reaction MoCl<sub>4</sub>* + H* → MoCl<sub>3</sub>* + HCl* on Si-terminated tetragonal MoSi<sub>2</sub>(112) / r2SCAN+rVV10//rev-vdW-DF2 (remark: the same calculation in rev-vdW-DF2 missed its lab check; the barrier may be too low, as DFT didn't follow the whole path) / barrier height from the separately adsorbed reactants 1.63 eV
AlH(CH<sub>3</sub>)<sub>2</sub>Cl(ads) + TiCl<sub>3</sub>(ads) → Ti(CH<sub>3</sub>)Cl<sub>3</sub>(ads) + AlH(CH<sub>3</sub>)Cl(ads) on Al-terminated γ-TiAl(110) / RPBE//rev-vdW-DF2 (remark: a bond is so stretched that an adsorbate may be little more than its pieces; may include the slab's own magnetism) / barrier height from the separately adsorbed reactants 0.88 eV
surface step NH<sub>3</sub>* + F* → NH<sub>2</sub>* + HF* on the Al/Ir-terminated (110) face of IrAl / r2SCAN+rVV10//rev-vdW-DF2 (remark: the same calculation in rev-vdW-DF2 missed its lab check; a lower minimum lies just before the saddle) / barrier height from the separately adsorbed reactants 1.12 eV
the reaction Rh(cod)(Cp)* + O* → Rh(cyclo[CCH2CH2CHCHCH2CH2CH])(Cp)* + OH* on Rh(211), cod: 1,5-cyclooctadiene / r2SCAN+rVV10//rev-vdW-DF2 (remark: the same calculation in rev-vdW-DF2 missed its lab check; the slab's lower magnetic state isn't used) / barrier height from the separately adsorbed reactants 0.66 eV
BF* + H* → HF* + B* on Mo(321) / optB88-vdW//rev-vdW-DF2 (remark: the same calculation in rev-vdW-DF2 missed its lab check; only an estimate, as no saddle converged) / barrier height from the separately adsorbed reactants 1.74 eV
the reaction Ru(chd)(CO)3* + O* → Ru(chd)(CO)2* + CO2* on Ru(0001) precovered with 5.0 O per nm², 1.59 nm² cell, chd: 1,3-cyclohexadiene / rev-vdW-DF2 (remark: this method missed its lab check on clean surfaces' barriers; the barrier may be too low, as DFT didn't follow the whole path; DFT didn't follow the whole path) / barrier height from the separately adsorbed reactants 1.65 eV
CpTiCl3* + AlH<sub>3</sub>* → CpTiCl2* + AlH<sub>3</sub>Cl* on the Al-terminated Al<sub>3</sub>Ti(110) surface / optB88-vdW//rev-vdW-DF2 (remark: the same calculation in rev-vdW-DF2 missed its lab check; only an estimate, as no saddle converged) / barrier height from the separately adsorbed reactants 0.56 eV
reaction Ir(EtCp)(CO)2* + O* → Ir(EtCp)(CO)* + CO2* on Ir(111) / r2SCAN+rVV10//rev-vdW-DF2 (remark: the same calculation in rev-vdW-DF2 missed its lab check; only an estimate, as no saddle converged) / barrier height from the separately adsorbed reactants 0.68 eV
reaction Rh(Me-amd)(CO)2* + H* → Rh(CO)2* + HMe-amd* on Si-terminated MnP-type RhSi(011) (axes b < a < c), HMe-amd: N,N'-dimethylacetamidine, Me-amd: N,N'-dimethylacetamidinate / r2SCAN+rVV10//rev-vdW-DF2 (remark: the same calculation in rev-vdW-DF2 missed its lab check) / barrier height from the separately adsorbed reactants 0.54 eV
CH<sub>2</sub>CHCH + O → CH<sub>2</sub>CCH + OH reaction with all species adsorbed on Cu(111) / rev-vdW-DF2 (remark: this method missed its lab check) / barrier height from the separately adsorbed reactants 1.09 eV
the reaction WCl5* + SiCl3* → WCl4* + SiCl4* on Si-terminated tetragonal WSi2(112) / rev-vdW-DF2 (remark: this method missed its lab check; the saddle is mainly another motion than the bond's breaking; a reactant or product has no intact minimum; further bonds break past the saddle) / barrier height from the separately adsorbed reactants 1.05 eV
reaction Co(acac)* + O* → Co* + CH3C(O)2CHC(CH3)O* on Co(0001), acac: acetylacetonate / RPBE//rev-vdW-DF2 (remark: only an estimate, as no saddle converged) / barrier height from the separately adsorbed reactants 1.38 eV
the reaction Al(CH3)3* + RhCl(CO)2* → Al(CH3)3Cl* + Rh(CO)2* on Al/Rh-terminated RhAl(110) / optB88-vdW//rev-vdW-DF2 (remark: the same calculation in rev-vdW-DF2 missed its lab check) / barrier height from the separately adsorbed reactants 0.25 eV
the reaction PtF6* + Si* → PtF5* + SiF* on Si-terminated PtSi(011) (axes b < a < c) / RPBE//rev-vdW-DF2 (remark: the surface itself rearranges; DFT didn't follow the whole path) / barrier height from the separately adsorbed reactants 0.72 eV
CHC + O → C2 + OH reaction with all species adsorbed on Ni(111) / optB88-vdW//rev-vdW-DF2 (remark: the same calculation in rev-vdW-DF2 missed its lab check) / barrier height from the separately adsorbed reactants 1.62 eV
step Ta(CH<sub>3</sub>)<sub>2</sub>* + H* → Ta(CH<sub>3</sub>)* + CH<sub>4</sub>* on TaSi<sub>2</sub>(10-12) with Si termination / r2SCAN+rVV10//rev-vdW-DF2 (remark: the same calculation in rev-vdW-DF2 missed its lab check) / barrier height from the separately adsorbed reactants 0.91 eV